Calculated properties

Cs2CaMg2S4 (space group C2/m, monoclinic); DFT-PBEsol; E_form: -1.56 eV per atom
LiLaRhSb (space group F-43m); PET-OMAD-S (machine-learned potential); frequency of the lowest Γ-point optical mode (negative values denote imaginary frequencies): 68.27 cm-1
MgCd4O5 (space group I4/m, tetragonal); DFT (r2SCAN); frequency of the lowest Γ-point optical mode (negative values denote imaginary frequencies): 105.0 cm-1
rutile VO2; HSEsol; average DOS within approximately ±0.4 eV of the Fermi level: 0.043 states/eV per atom; spin polarisation in the vicinity of the Fermi level: 99.75 %
VNi2 (space group Cmcm); DFT (LDA); calculated E_gap: 0.00 eV
Ti6Ga2N (space group I4/mmm, tetragonal); hybrid DFT (HSE06); mean atomic volume: 14.7 A^3/atom
ZrNbSi2As2 (space group P4mm, tetragonal), in the TiNbSi2As2 lattice; DFT (r2SCAN); phonon-limited in-plane resistivity ρ_ab at room temperature: 14.88 μΩ cm; e-ph resistivity at room temperature (I ∥ c): 57.83 μΩ cm; electron-phonon coupling strength λ: 0.323; mean free path of electrons at room temperature: 11.12 nm
MnNi2Ga (space group P4/mmm, tetragonal), in the MnIr2Ga lattice; BLYP; average DOS within approximately ±0.2 eV of the Fermi level: 0.663 states/eV per atom; mean Fermi velocity ⟨v_F⟩: 3.624 10⁵ m/s; spin polarisation in the vicinity of the Fermi level: -37.43 %; highest spin magnetic moment among all atomic sites: 3.617 Bohr magnetons; vs observed: unstrained MnNi2Ga (L2_1, Fm-3m): ordered moment 2.74 μB (for Mn, extrapolated to 0 K, polarised neutron scattering)
Hf4AlP (space group I422); DFT-PBEsol; bulk modulus B: 139 GPa
Ti2TaNbC4 (space group P4mm); DFT-PBEsol; average DOS within approximately ±0.2 eV of the Fermi level: 0.267 states/eV per atom; polycrystalline shear modulus in the Voigt-Reuss-Hill approximation: 217.8 GPa; aggregate Young's modulus Y (VRH): 525.8 GPa; stiffness matrix element C11: 586.8 GPa; stiffness matrix element C12: 201.4 GPa; stiffness matrix element C13: 117.9 GPa
ZrPtS2Se2 (space group P-3m1, trigonal); HSE06+D3(BJ); stiffness matrix element C33: 51.18 GPa; stiffness matrix element C44: 22.09 GPa; isotropic Poisson ratio (VRH): 0.226
2H-WS2 (space group P63/mmc, hexagonal), uniaxial strain ∥ [11-20]: +2.25%, transverse dimensions constant; GFN1-xTB (tight binding); ΔE vs. the undeformed cell: 5.189 meV atom⁻¹; uniaxial stress σ (positive in tension): 4.200 GPa
NaPt2Te3 (space group R-3m, rhombohedral); TASK; hole conductivity effective mass (directional harmonic mean): 0.437 mₑ
Ta2VSi2Ge (space group Cmmm, orthorhombic); hybrid DFT (HSE06) (remark: doubtful: it includes the strain energy of another functional's geometry); E_form: -0.23 eV per atom
Na2InGaSe4 (space group I-4, tetragonal), under 1 GPa; PBE0-1/3; frequency of the lowest Γ-point optical mode (negative values denote imaginary frequencies): 54.52 cm-1
CsRb2NbSe3Te (space group Cm, monoclinic), +2% strain applied along the [010] axis; DFT (LDA); mean atomic volume: 35.5 A^3/atom